First-principles data

Q: What does ωB97M(2)//PBE0-D3(BJ) give for the gas-phase reaction MoF5(OMe) → MoF5 + OMe (remark: not checked against measurements)?
A: The bond dissociation enthalpy (BDE) at 298 K is 272.6 kJ/mol.

Q: What does harmonic transition-state theory on optB88-vdW//rev-vdW-DF2 give for the reaction H2O2* + Cl* → OOH* + HCl* on the Rh(111) surface (remark: the same calculation in rev-vdW-DF2 missed its lab check on barriers; a bond is so stretched that an adsorbate may be little more than its pieces; only an estimate, as no saddle converged)?
A: The 300 °C reverse rate constant per site at unit coverages, log10(k/s⁻¹) is 11.6.